Relaxed structures from a DFT study of interstitial Na in InAl3P4 (P-43m)

They can include metastable forms and reference structures, such as a clean host or a free molecule. Learned potentials proposed many of the starting structures, and made any amorphous part.

A periodic cell (Al18In6NaP24, charge +1), relaxed in r2SCAN:
49
Lattice="-5.5794 -5.5794 5.5794 -5.5794 5.5794 5.5794 -5.5794 0 -11.1589" pbc="T T T"
P -7.017 1.438 -7.038
Al -8.358 -2.682 -5.575
In -11.154 0.015 -5.58
In -5.553 0.012 -5.565
Al -8.353 2.708 -5.571
P -9.736 -4.075 -4.081
P -7.006 -1.43 -4.105
P -9.693 1.439 -4.105
Al -5.562 -2.777 -2.779
Al -8.339 0.011 -2.771
Al -2.785 0.002 -2.792
Al -11.109 2.835 -2.817
Al -11.184 -2.745 -2.749
Al -5.527 2.76 -2.744
P -9.66 -1.467 -1.458
P -4.114 -1.441 -1.455
P -12.556 1.506 -1.486
P -7.004 -4.097 -1.428
P -7.017 1.458 -1.437
P -9.686 4.122 -1.428
Al -8.342 -2.78 0.026
Na -13.934 0.005 0.008
In -11.025 0.015 0.014
In -5.562 -0.002 0.011
In -0.107 0.012 -0.003
Al -8.337 2.796 0.014
P -9.681 -4.117 1.459
P -12.554 -1.484 1.504
P -1.474 -1.466 1.471
P -7.02 -1.441 1.469
P -9.659 1.485 1.49
P -4.111 1.463 1.454
P -7.024 4.138 1.459
Al -5.573 -2.778 2.792
Al -8.346 0.003 2.807
Al -2.791 0.012 2.786
Al -5.604 2.762 2.761
Al -13.929 0.018 2.891
P -7.053 -4.095 4.104
P -9.686 -1.44 4.135
P -4.128 -1.429 4.115
P -7.03 1.463 4.136
P -4.153 4.095 4.092
Al -8.372 -2.781 5.58
In -11.144 0.001 5.588
Al -8.371 2.8 5.567
P -7.023 -1.454 7.02
P -9.707 1.484 7.023
Al -8.361 0.019 8.284

A periodic cell (Al18In6NaP24, charge +1), relaxed in r2SCAN with forces of up to 0.12 eV/Å left:
49
Lattice="-5.5794 -5.5794 5.5794 -5.5794 5.5794 5.5794 -5.5794 0 -11.1589" pbc="T T T"
Al -8.375 -0.008 -8.351
P -7.052 1.458 -7.037
Al -8.423 -2.808 -5.612
In -5.624 -0.032 -5.613
Al -8.396 2.816 -5.622
P -7.086 -1.474 -4.158
P -9.8 1.521 -4.21
P -9.74 -4.128 -4.144
P -4.218 1.383 -4.078
Al -8.522 0.084 -2.931
Al -11.198 -2.803 -2.826
Al -2.812 -0.029 -2.784
Al -11.225 2.812 -2.809
Al -5.633 2.792 -2.792
P -7.074 -4.154 -1.472
P -9.748 -1.475 -1.489
P -4.175 -1.47 -1.467
P -7.063 1.427 -1.469
P -12.653 1.455 -1.482
P -9.736 4.114 -1.485
Na -6.982 -1.366 -1.382
In -11.22 -0.027 -0.05
In -0.036 0.006 -0.009
Al -8.39 2.79 -0.043
Al -8.515 -2.916 0.071
In -5.452 0.146 0.14
P -12.65 -1.461 1.438
P -7.054 -1.468 1.419
P -1.509 -1.444 1.428
P -9.686 1.384 1.367
P -7.074 4.117 1.43
P -4.063 1.554 1.536
Al -11.106 2.666 2.661
Al -5.61 -2.811 2.764
Al -13.994 -0.008 2.757
Al -8.387 -0.03 2.768
Al -5.625 2.828 2.805
P -7.071 -4.128 4.109
P -9.736 -1.464 4.102
P -4.164 -1.462 4.095
P -7.084 1.458 4.089
In -5.629 -0.003 5.523
Al -8.365 -2.755 5.552
In -11.182 -0.013 5.569
Al -8.412 2.776 5.565
P -7.049 -1.434 7.016
P -9.736 1.445 7.013
Al -8.404 0.005 8.342
P -9.736 -1.426 9.69

A periodic cell (Al18In6NaP24, charge +1), relaxed in r2SCAN with forces of up to 0.11 eV/Å left:
49
Lattice="-5.5794 -5.5794 5.5794 -5.5794 5.5794 5.5794 -5.5794 0 -11.1589" pbc="T T T"
P -7.013 -1.44 -9.668
Al -8.347 -0.01 -8.321
P -9.698 -1.458 -7
P -7.012 1.427 -6.99
In -5.562 -0.031 -5.551
In -11.131 5.565 -5.553
Al -8.387 -2.775 -5.527
In -11.115 -0.023 -5.51
Al -8.338 2.758 -5.543
P -9.683 -4.148 -4.085
P -12.586 -1.474 -4.079
P -7.013 -1.478 -4.084
P -9.667 1.438 -4.067
Al -11.126 2.81 -2.786
Al -11.144 -2.826 -2.745
Al -8.364 -0.049 -2.747
Al -2.751 -0.029 -2.738
Al -5.641 2.64 -2.638
P -12.687 1.538 -1.512
P -15.239 -1.464 -1.409
P -9.694 -1.49 -1.398
P -4.098 -1.482 -1.423
P -9.674 4.096 -1.413
P -7.068 1.366 -1.346
In -11.295 0.125 -0.125
Al -8.237 -2.932 -0.046
In -5.527 -0.046 0.062
Al -8.362 2.77 0.065
Na -9.775 -1.382 1.417
P -9.677 -4.172 1.499
P -12.571 -1.488 1.483
P -6.998 -1.49 1.505
P -9.688 1.407 1.493
P -4.098 1.437 1.5
P -7.011 4.093 1.502
Al -5.554 -2.825 2.844
Al -13.937 -0.049 2.801
Al -11.12 2.774 2.81
Al -5.525 2.792 2.83
Al -8.224 0.067 2.949
P -12.537 1.366 4.098
P -7.009 -4.15 4.165
P -9.665 -1.491 4.181
P -6.951 1.502 4.232
Al -8.325 -2.826 5.632
In -11.128 -0.049 5.629
Al -8.353 2.801 5.643
P -9.696 1.44 7.055
Al -8.375 -0.024 8.373

A periodic cell (Al36In12NaP48, charge +1), relaxed in r2SCAN:
97
Lattice="5.5794 11.1589 5.5794 5.5794 5.5794 -11.1589 -5.5794 11.1589 -5.5794" pbc="T T T"
P 1.415 18.235 -15.239
Al 2.792 16.735 -13.847
P 1.44 15.271 -12.592
P 4.128 18.215 -12.596
P 4.105 23.773 -12.616
In 0.005 11.176 -11.174
In 5.576 11.177 -11.15
Al 2.8 13.946 -11.154
In -0.005 16.758 -11.154
In 5.566 22.313 -11.167
In 5.582 16.74 -11.149
Al 2.78 19.537 -11.143
P 4.119 9.711 -9.713
P 1.467 12.615 -9.708
P 7.039 12.62 -9.698
P -1.452 15.288 -9.714
P 4.126 15.283 -9.705
P 1.457 18.195 -9.695
P 7.034 18.199 -9.702
P 4.122 20.865 -9.702
P 7.025 23.751 -9.688
Al 2.798 11.163 -8.376
Al 8.355 11.158 -8.362
Al 0.042 13.988 -8.407
Al 5.58 13.951 -8.369
Al 2.797 16.739 -8.372
Al 8.352 16.729 -8.38
Al 5.576 19.529 -8.372
Al 2.785 22.313 -8.371
Al 5.577 25.103 -8.366
Al 5.539 8.408 -8.331
P 1.48 9.682 -7.055
P -1.419 12.658 -7.08
P 9.665 18.221 -7.064
P 4.108 7.036 -7.036
P 7.027 9.709 -7.022
P 4.12 12.619 -7.043
P 1.466 15.291 -7.034
P 7.03 15.285 -7.033
P 4.12 18.199 -7.044
P 1.453 20.863 -7.035
P 7.027 20.864 -7.038
P 4.114 23.778 -7.044
Al 2.793 2.8 -5.591
In 0.003 5.577 -5.575
Al 2.797 8.364 -5.569
Na -2.789 11.161 -5.579
In 0.129 11.17 -5.581
In 5.573 11.172 -5.574
Al 8.35 13.941 -5.58
Al 2.807 13.959 -5.585
Al -2.792 14.051 -5.579
In 5.577 16.749 -5.586
In 11.028 16.749 -5.582
In 0.004 16.753 -5.596
Al 2.785 19.523 -5.592
Al 8.352 19.54 -5.577
P 4.137 20.854 -4.152
P 1.466 7.029 -4.122
P -1.406 9.667 -4.088
P 4.127 9.704 -4.126
P 1.49 12.64 -4.1
P 7.033 12.615 -4.117
P -1.441 15.308 -4.115
P 4.133 15.287 -4.13
P 9.676 15.265 -4.106
P 1.46 18.192 -4.129
P 7.037 18.197 -4.122
Al 2.786 22.315 -2.891
Al 2.802 5.58 -2.795
Al 0.043 8.335 -2.752
Al 5.581 8.372 -2.79
Al 2.804 11.152 -2.781
Al 5.578 13.949 -2.792
Al 0.001 13.955 -2.785
Al 2.783 16.722 -2.802
Al 8.351 16.737 -2.781
Al -0.041 19.491 -2.828
Al 5.578 19.525 -2.798
P 1.44 4.148 -1.468
P -1.462 7.035 -1.46
P 4.118 7.044 -1.464
P 4.12 12.623 -1.461
P 1.453 15.283 -1.453
P 7.026 15.283 -1.454
P 4.128 18.176 -1.478
P 1.407 20.825 -1.491
P 1.461 9.71 -1.446
Al 2.788 8.367 0
In 5.571 11.159 -0.015
Al 2.787 13.945 -0.001
Al 2.789 19.429 0.001
P 4.118 9.708 1.445
P 7.026 12.63 1.433
P 4.124 15.281 1.45
Al 5.578 13.953 2.783
Al 2.795 16.722 2.795

A periodic cell (Al18In6NaP24, charge +1), relaxed in r2SCAN with forces of up to 0.12 eV/Å left:
49
Lattice="-5.5794 -5.5794 5.5794 -5.5794 5.5794 5.5794 -5.5794 0 -11.1589" pbc="T T T"
P -7.044 -1.441 -9.673
P -7.051 1.474 -7.017
Al -8.498 -2.672 -5.669
In -5.597 0.034 -5.563
Al -8.392 2.809 -5.567
P -9.731 -4.137 -4.129
P -7.041 -1.434 -4.122
P -9.721 1.467 -4.114
Al -11.197 -2.807 -2.818
Al -8.359 0.033 -2.802
Al -2.778 0.045 -2.783
Al -11.195 2.775 -2.778
Al -5.49 -2.672 -2.666
P -9.62 -1.549 -1.55
P -7.027 -4.139 -1.429
P -4.075 -1.377 -1.384
P -12.633 1.443 -1.428
P -7.049 1.471 -1.443
P -9.771 4.066 -1.38
In -11.015 -0.157 -0.146
Al -8.351 -2.807 0.023
In -5.601 0.039 0.034
Al -8.37 2.778 0.045
Na -12.538 1.371 1.375
P -9.718 -4.106 1.467
P -12.619 -1.435 1.459
P -7.056 -1.435 1.456
P -9.73 1.444 1.472
P -4.139 1.493 1.463
P -7.053 4.138 1.477
Al -11.169 -2.771 2.809
Al -5.611 -2.78 2.778
Al -8.385 0.005 2.813
Al -2.797 0.047 2.777
Al -5.598 2.803 2.808
Al -14.07 -0.092 2.911
P -7.032 -4.102 4.142
P -9.707 -1.451 4.136
P -4.194 -1.374 4.07
P -7.066 1.48 4.136
P -4.141 4.126 4.132
Al -8.378 -2.774 5.587
In -11.149 -0.019 5.604
In -5.622 0.036 5.596
Al -8.368 2.798 5.621
In -5.601 5.563 5.572
P -7.053 -1.435 7.044
P -9.719 1.466 7.051
Al -8.398 0.004 8.384

A periodic cell (Al18In6NaP24, net moment 1 μB), relaxed in HSE06:
49
Lattice="-5.5794 -5.5794 5.5794 -5.5794 5.5794 5.5794 -5.5794 0 -11.1589" pbc="T T T"
P -7.048 -1.462 -9.688
P -7.016 1.438 -7.035
Al -8.356 -2.701 -5.571
In -11.155 0.016 -5.58
In -5.551 0.017 -5.568
Al -8.354 2.692 -5.569
P -9.737 -4.079 -4.081
P -12.603 -1.45 -4.133
P -7.006 -1.427 -4.109
P -9.697 1.437 -4.105
Al -11.181 -2.761 -2.751
Al -5.565 -2.771 -2.784
Al -8.337 0.02 -2.77
Al -2.784 -0.005 -2.792
Al -11.111 2.819 -2.813
Al -5.533 2.765 -2.751
P -9.661 -1.464 -1.458
P -4.109 -1.442 -1.455
P -12.556 1.502 -1.48
P -7.002 -4.095 -1.428
P -7.017 1.461 -1.435
P -9.686 4.127 -1.433
Al -8.348 -2.777 0.022
Na -13.935 0.002 0.008
In -11.017 0.023 0.012
In -5.566 -0.014 0.005
In -0.11 0.02 -0.003
Al -8.344 2.803 0.009
P -4.117 1.46 1.449
P -9.682 -4.119 1.459
P -12.552 -1.483 1.499
P -7.023 -1.439 1.47
P -9.66 1.485 1.489
P -7.024 4.14 1.46
Al -5.57 -2.77 2.798
Al -8.349 -0.005 2.808
Al -2.794 0.02 2.783
Al -5.6 2.767 2.765
Al -13.924 0.029 2.89
P -7.052 -4.094 4.107
P -9.687 -1.442 4.135
P -4.123 -1.429 4.12
P -7.028 1.46 4.136
P -4.155 4.094 4.094
Al -8.368 -2.775 5.587
In -11.145 -0.008 5.585
Al -8.363 2.803 5.574
P -9.711 1.484 7.021
Al -8.367 0.029 8.283

A periodic cell (Al18In6NaP24, charge +1), relaxed in DD-RSH-CAM:
49
Lattice="-5.5794 -5.5794 5.5794 -5.5794 5.5794 5.5794 -5.5794 0 -11.1589" pbc="T T T"
P -7.017 1.438 -7.038
Al -8.358 -2.682 -5.575
In -11.154 0.015 -5.58
In -5.553 0.012 -5.565
Al -8.353 2.708 -5.571
P -9.736 -4.075 -4.081
P -7.006 -1.43 -4.105
P -9.693 1.439 -4.105
Al -5.562 -2.777 -2.779
Al -8.339 0.011 -2.771
Al -2.785 0.002 -2.792
Al -11.109 2.835 -2.817
Al -11.184 -2.745 -2.749
Al -5.527 2.76 -2.744
P -9.66 -1.467 -1.458
P -4.114 -1.441 -1.455
P -12.556 1.506 -1.486
P -7.004 -4.097 -1.428
P -7.017 1.458 -1.437
P -9.686 4.122 -1.428
Al -8.342 -2.78 0.026
Na -13.934 0.005 0.008
In -11.025 0.015 0.014
In -5.562 -0.002 0.011
In -0.107 0.012 -0.003
Al -8.337 2.796 0.014
P -9.681 -4.117 1.459
P -12.554 -1.484 1.504
P -1.474 -1.466 1.471
P -7.02 -1.441 1.469
P -9.659 1.485 1.49
P -4.111 1.463 1.454
P -7.024 4.138 1.459
Al -5.573 -2.778 2.792
Al -8.346 0.003 2.807
Al -2.791 0.012 2.786
Al -5.604 2.762 2.761
Al -13.929 0.018 2.891
P -7.053 -4.095 4.104
P -9.686 -1.44 4.135
P -4.128 -1.429 4.115
P -7.03 1.463 4.136
P -4.153 4.095 4.092
Al -8.372 -2.781 5.58
In -11.144 0.001 5.588
Al -8.371 2.8 5.567
P -7.023 -1.454 7.02
P -9.707 1.484 7.023
Al -8.361 0.019 8.284

A periodic cell (Al18In6NaP24, net moment 1 μB), relaxed in DD-RSH-CAM:
49
Lattice="-5.5794 -5.5794 5.5794 -5.5794 5.5794 5.5794 -5.5794 0 -11.1589" pbc="T T T"
P -7.05 -1.465 -9.684
P -7.019 1.439 -7.037
Al -8.356 -2.703 -5.571
In -11.155 0.016 -5.581
In -5.55 0.018 -5.568
Al -8.355 2.692 -5.569
P -9.735 -4.08 -4.081
P -12.604 -1.452 -4.131
P -7.008 -1.429 -4.108
P -9.695 1.438 -4.103
Al -11.181 -2.763 -2.753
Al -5.566 -2.771 -2.784
Al -8.336 0.019 -2.769
Al -2.784 -0.004 -2.792
Al -11.111 2.817 -2.812
Al -5.534 2.766 -2.753
P -9.659 -1.468 -1.462
P -4.107 -1.445 -1.458
P -12.558 1.501 -1.48
P -7.004 -4.093 -1.429
P -7.018 1.464 -1.437
P -9.684 4.125 -1.435
Al -8.348 -2.777 0.021
Na -13.935 0.002 0.008
In -11.015 0.022 0.012
In -5.566 -0.013 0.004
In -0.112 0.019 -0.003
Al -8.343 2.804 0.009
P -9.68 -4.116 1.461
P -12.554 -1.483 1.498
P -7.025 -1.44 1.472
P -9.657 1.489 1.492
P -4.116 1.463 1.452
P -7.026 4.139 1.462
Al -5.569 -2.77 2.798
Al -8.348 -0.004 2.808
Al -2.794 0.02 2.783
Al -5.599 2.769 2.767
Al -13.924 0.029 2.89
P -7.054 -4.091 4.105
P -9.685 -1.445 4.132
P -4.12 -1.432 4.118
P -7.03 1.463 4.135
P -4.152 4.093 4.095
Al -8.368 -2.774 5.587
In -11.144 -0.008 5.584
Al -8.363 2.803 5.574
P -9.709 1.487 7.023
Al -8.368 0.028 8.284

A periodic cell (Al18In6NaP24, charge +1), relaxed in HSE06:
49
Lattice="-5.5794 -5.5794 5.5794 -5.5794 5.5794 5.5794 -5.5794 0 -11.1589" pbc="T T T"
P -7.014 1.435 -7.033
Al -8.358 -2.682 -5.574
In -11.153 0.012 -5.582
In -5.552 0.009 -5.568
Al -8.353 2.709 -5.569
P -9.741 -4.078 -4.084
P -7.004 -1.425 -4.107
P -9.698 1.436 -4.108
Al -5.563 -2.777 -2.779
Al -8.339 0.014 -2.771
Al -2.785 0.004 -2.792
Al -11.11 2.835 -2.817
Al -11.186 -2.745 -2.749
Al -5.528 2.761 -2.744
P -9.66 -1.466 -1.458
P -4.114 -1.439 -1.454
P -12.554 1.503 -1.482
P -7.001 -4.1 -1.423
P -7.014 1.455 -1.431
P -9.687 4.124 -1.428
Al -8.342 -2.78 0.027
Na -13.934 0.005 0.008
In -11.024 0.012 0.011
In -5.561 -0.005 0.01
In -0.105 0.009 -0.005
Al -8.337 2.797 0.015
P -9.685 -4.12 1.455
P -12.552 -1.479 1.502
P -1.472 -1.461 1.469
P -7.018 -1.437 1.468
P -9.664 1.482 1.487
P -4.115 1.46 1.451
P -7.022 4.143 1.457
Al -5.574 -2.778 2.792
Al -8.347 0.006 2.807
Al -2.792 0.014 2.786
Al -5.605 2.762 2.761
Al -13.929 0.021 2.891
P -7.05 -4.098 4.109
P -9.687 -1.438 4.136
P -4.129 -1.428 4.116
P -7.027 1.46 4.141
P -4.153 4.096 4.093
Al -8.372 -2.78 5.581
In -11.142 -0.002 5.587
Al -8.371 2.8 5.568
P -7.021 -1.449 7.018
P -9.711 1.48 7.02
Al -8.362 0.02 8.284

A periodic cell (Al18In6NaP24, atomic moments summing to 0.1 μB), relaxed in HSE06:
49
Lattice="-5.5794 -5.5794 5.5794 -5.5794 5.5794 5.5794 -5.5794 0 -11.1589" pbc="T T T"
P -7.047 -1.462 -9.689
P -7.016 1.437 -7.035
Al -8.356 -2.7 -5.57
In -11.156 0.015 -5.581
In -5.55 0.017 -5.567
Al -8.354 2.691 -5.569
P -9.738 -4.077 -4.081
P -7.005 -1.428 -4.108
P -9.698 1.437 -4.106
Al -11.182 -2.76 -2.751
Al -5.564 -2.771 -2.784
Al -8.338 0.02 -2.77
Al -2.784 -0.005 -2.792
Al -11.11 2.82 -2.814
Al -5.531 2.764 -2.75
P -9.662 -1.464 -1.458
P -4.109 -1.442 -1.455
P -12.555 1.504 -1.481
P -7.002 -4.094 -1.429
P -7.018 1.461 -1.436
P -9.686 4.127 -1.432
Al -8.347 -2.777 0.021
Na -13.933 0.002 0.009
In -11.017 0.023 0.013
In -5.567 -0.014 0.005
In -0.11 0.019 -0.003
Al -8.343 2.803 0.009
P -4.117 1.459 1.449
P -9.681 -4.119 1.458
P -12.551 -1.485 1.501
P -7.023 -1.439 1.47
P -9.66 1.485 1.489
P -7.024 4.141 1.459
Al -5.57 -2.77 2.799
Al -8.349 -0.004 2.808
Al -2.794 0.019 2.783
Al -5.6 2.767 2.764
Al -13.924 0.029 2.89
P -7.052 -4.095 4.108
P -9.687 -1.442 4.136
P -4.123 -1.43 4.12
P -7.028 1.46 4.136
P -4.154 4.093 4.093
Al -8.368 -2.776 5.587
In -11.145 -0.008 5.585
Al -8.363 2.803 5.573
P -7.025 -1.45 7.026
P -9.711 1.486 7.021
Al -8.368 0.03 8.283

A periodic cell (Al18In6NaP24, charge +1), relaxed in DD-RSH-CAM with forces of up to 0.24 eV/Å left:
49
Lattice="-5.5794 -5.5794 5.5794 -5.5794 5.5794 5.5794 -5.5794 0 -11.1589" pbc="T T T"
P -7.049 -1.468 -9.674
Al -8.366 0.016 -8.364
P -9.695 -1.431 -7.034
P -7.006 1.437 -7.026
Al -8.342 -2.683 -5.568
Al -8.357 2.705 -5.575
In -5.537 0.012 -5.547
P -9.727 -4.069 -4.078
P -12.602 -1.459 -4.129
P -6.998 -1.43 -4.094
P -9.696 1.435 -4.11
Al -8.338 0.016 -2.773
Al -2.773 0.008 -2.778
Al -11.1 2.834 -2.811
Al -11.176 -2.745 -2.74
P -9.655 -1.459 -1.45
P -4.1 -1.446 -1.452
P -12.556 1.504 -1.492
P -7.018 -4.084 -1.438
P -7.025 1.477 -1.447
P -9.68 4.13 -1.427
Al -8.34 -2.773 0.037
Na -13.98 0.008 -0.042
In -11.034 0.023 0.009
In -5.584 -0.003 -0.023
In -0.098 0.005 0.021
Al -8.341 2.801 0.019
P -4.118 1.445 1.447
P -9.671 -4.112 1.473
P -12.566 -1.471 1.489
P -7.01 -1.439 1.474
P -9.657 1.481 1.491
P -7.028 4.137 1.464
Al -5.607 2.75 2.75
Al -11.108 -2.802 2.827
Al -5.561 -2.778 2.798
Al -8.347 -0.001 2.81
Al -11.129 2.803 2.806
Al -13.929 0.023 2.88
P -7.037 -4.096 4.12
P -9.685 -1.444 4.14
P -7.036 1.464 4.133
P -4.162 4.08 4.079
Al -8.372 -2.787 5.588
In -11.177 -0.003 5.559
In -5.584 0.008 5.573
Al -8.368 2.796 5.581
P -9.722 1.47 7.01
Al -8.37 0.017 8.269

A periodic cell (Al18In6NaP24, atomic moments summing to 0.2 μB), relaxed in DD-RSH-CAM with forces of up to 0.40 eV/Å left:
49
Lattice="-5.5794 -5.5794 5.5794 -5.5794 5.5794 5.5794 -5.5794 0 -11.1589" pbc="T T T"
P -7.041 -1.466 -9.673
P -9.691 -1.429 -7.03
P -7.008 1.428 -7.025
Al -8.344 -2.702 -5.568
Al -8.359 2.684 -5.574
In -5.532 0.016 -5.546
P -9.727 -4.074 -4.074
P -12.6 -1.456 -4.123
P -7.001 -1.428 -4.1
P -9.695 1.425 -4.106
Al -5.554 -2.767 -2.781
Al -8.332 0.02 -2.763
Al -2.774 -0.002 -2.779
Al -11.1 2.814 -2.811
Al -11.178 -2.765 -2.741
P -9.663 -1.458 -1.454
P -4.096 -1.449 -1.451
P -12.56 1.502 -1.493
P -7.015 -4.076 -1.437
P -7.021 1.483 -1.445
P -9.681 4.132 -1.435
Al -8.347 -2.763 0.03
Na -13.976 0.002 -0.037
In -11.032 0.033 0.008
In -5.587 -0.013 -0.025
In -0.099 0.018 0.018
Al -8.346 2.812 0.013
P -4.122 1.445 1.441
P -9.667 -4.109 1.474
P -12.563 -1.475 1.485
P -7.012 -1.442 1.478
P -9.654 1.487 1.492
P -7.028 4.135 1.468
Al -11.111 -2.795 2.822
Al -5.555 -2.774 2.805
Al -8.348 -0.011 2.809
Al -2.79 0.023 2.788
Al -5.6 2.753 2.757
Al -13.92 0.032 2.882
P -7.041 -4.093 4.116
P -9.682 -1.446 4.142
P -7.041 1.466 4.129
P -4.16 4.077 4.082
Al -8.365 -2.782 5.596
In -11.18 -0.011 5.556
In -5.588 0.016 5.571
Al -8.36 2.8 5.588
P -9.727 1.474 7.005
Al -8.378 0.027 8.268
